crystal; functional; result
SrGa₄O₇(100) deposited on CrN(100); r2SCAN+rVV10; "work of separation 2.33 J/m²; shortest distance across 2.00 Å; interface dipole 0.21 eV"
Ga contact to CdSe(0001̄); r²SCAN; interface energy 0.33 J/m²